Calculated properties

Calculations on the reaction AlH2(CH2CHCH2)* → AlH(CH2CHCH2)* + H* on Al-terminated Ni2Al3(10-11) with rev-vdW-DF2 (remark: the barrier may be too low, as DFT didn't follow the whole path) yield a d(Al–H) at the transition state for the bond being cleaved of 3.27 Å, a TS imaginary mode frequency with a frozen slab (absolute value) of 258 cm^-1 and a zero-point energy correction to the forward activation energy of -0.11 eV.